DFT results

According to transition-state theory on r²SCAN+rVV10, the reaction Si-H + CH3OH → Si-OCH3 + H2 of one molecule with one Si-H bond in amorphous hydrogenated silicon nitride (SiN:H) with 20 atomic percent hydrogen (simulation cell Si44N62H26) (at one 1.47 Å bond picked as typical, with the attacked Si bonded to H at 1.47, N at 1.69, N at 1.70 and N at 1.71 Å, and the leaving H to 1 Si) (remark: not checked against measurements; the glass is a bond-switching model; no tunnelling or back reaction) has a log₁₀(k0/s⁻¹) at 25 °C, with the zero-point term absorbed into the prefactor k0 of 12.8, a log10 of the rate constant in s⁻¹ from the pre-reaction complex at 400 °C of -8.6, a base-10 logarithm of the per-bond reaction rate in s⁻¹ under equilibrium with the gas phase (p = 1 bar, T = 400 °C) of -9.4, a log₁₀(k0/s⁻¹) at 400 °C, with the zero-point term absorbed into the prefactor k0 of 11.7, a log10 of the rate constant in s⁻¹ from the pre-reaction complex at 900 °C of -0.3 and a base-10 logarithm of the per-bond reaction rate in s⁻¹ under equilibrium with the gas phase (p = 1 bar, T = 900 °C) of -3.6.

According to r²SCAN molecular dynamics, one impact of a neutral 15 eV Ar atom on rearranged form of amorphous SiO2 with F (incident along the normal, aimed at a point 0.1 Å from the middle of the widest gap between the top atoms, on a line that passes 1.84 Å from F 0.5 Å below the top and 1.56 Å from O 1.2 Å below the top, slab at 0 K) (remark: the total energy wasn't well conserved; one trajectory, not a mean; a learned potential made the glass) has a maximum O recoil energy in the slab of 2.40 eV, a maximum Si recoil energy in the slab of 1.42 eV and a maximum F recoil energy in the slab of 1.06 eV.

At the a collision-limit estimate on ωB97M(2)//PBE0-D3(BJ) level, the gas-phase reaction Cr(triaz)3 → Cr(triaz)2 + triaz (triaz: 1,3-diisopropyltriazenido) (remark: not checked against measurements) shows a maximum possible log10 k∞ at 200 °C, k∞ in s⁻¹ of -11.1, a maximum possible log10 k∞ at 300 °C, k∞ in s⁻¹ of -5.2 and a maximum possible log10 k∞ at 400 °C, k∞ in s⁻¹ of -1.1.

At the PBEsol on HSE06 geometries level, Ge on Al's site next to interstitial H in α-Al2O3 (space group R-3c) (charge -1, spin 1/2, about C3 symmetry, nucleus: Al with 6 O at 1.90 to 1.93 Å, 2.99 Å from the atom with the most spin) shows a ²⁷Al quadrupolar coupling constant of 1.46 MHz and a local spin population from Voronoi analysis of -0.001 electrons.

According to RPBE//rev-vdW-DF2, the reaction Co(tmeda)Cl* → CoCl* + tmeda* on Co/Si-terminated CoSi(100) precovered with 15.4 Si per nm² (1.56 nm² cell, tmeda: tetramethylethylenediamine) (remark: the surface itself rearranges; an adsorbed state may be short-lived; the saddle has no imaginary mode on a rigid slab; the layer is metastable; a lower path, on which other bonds change too, may exist; DFT didn't follow the whole path; the saddle is mainly another motion than the bond's breaking) has a forward activation barrier from the adsorbed reactant of 0.60 eV.

At the optB88-vdW//r²SCAN+rVV10 level, the reaction Ru(tmm)(CO)3 → Ru(tmm)(CO)2* + CO (Ru(tmm)(CO)3 = tricarbonyl(trimethylenemethane)ruthenium) at a full inhibitor layer of bis(dimethylamino)dimethylsilane (bound by SiMe2(NMe2)2 + H* → SiC4H12N* + C2H7N; 1.9 per nm²), less one molecule per cell, on Ru(0001) surface covered by disordered RuO2 with 3.8 OH/nm² (Ru native-oxide model) (1.57 nm² cell) (remark: not checked against measurements; its electronic state is in doubt; one patch of a glass that a learned potential made) shows a ΔE, separated reactants → adsorbed products of -0.23 eV and a reaction energy between isolated reactants and isolated products of 0.13 eV.

At the CCSD(T)//ωB97X-D3(BJ) level, H2CS → HCS + H (gas phase) (remark: not checked against measurements) shows a bond strength (BDE, 0 K) of 3.90 eV.

At the r²SCAN + T-matrix and Boltzmann transport level, Ce_Mg in rock-salt MgO (charge +2, no free-carrier scattering, 1e20 defects/cm³) (remark: this method missed its lab check on dopants that give free carriers; the defect's scattering is probably a little low) shows a κ_lat(200 K) of 47.3 W m⁻¹ K⁻¹, a κ_lat(400 K) of 27.2 W m⁻¹ K⁻¹ and a κ_lat(600 K) of 18.8 W m⁻¹ K⁻¹.